formula & case & theory & Si–O distance of the newly created bond at the product geometry [angstrom] & N–H distance of the newly created bond at the product geometry [angstrom] \\
\hline
β-Si$_{3}$N$_{4}$(10$\bar{1}$0) with 4.5 × 10¹⁴ NH$_{2}$/cm² and 4.5 × 10¹⁴ NH/cm² & etch step (*N)3Si(OH) + H2O(g) + H2O(g) → (*N)2Si(OH)2 + *NH + H2O(g) (H2O breaking the Si-N back bond, with a second H2O as the proton's relay), simulation box with 1.32 nm² in-plane area & r2SCAN+rVV10 & 1.67 & 1.02 \\